PET-MAD-S 1.6 (machine-learned potential) predicts that ScAuZnAl (F-43m) has a mean atomic volume of 17.0 Å³ per atom.

rev-vdW-DF2 gives Cl_Se (next to 1 In and 2 Sb) in monoclinic Ba2InSbSe5 (#4) (1 in 20) (remark: doubtful: it includes the strain energy of another functional's geometry) a substitutional energy of -0.55 eV.